{"compound": "Mo2SSe2Te", "space_group": "P3m1", "system": "P3m1 order with 4% unlike pairs", "method": "r2SCAN+rVV10", "remark": "doubtful: it includes the strain energy of another functional's geometry", "relative energy vs. the P3m1 ordering with 8% heteroatomic pairs [meV/atom]": 2.239}